Calculated properties

* ZrSSe (P2_1/m, No. 11): PBE+D3(BJ) average Zr-site bond length (6 nearest neighbors) 2.618 angstrom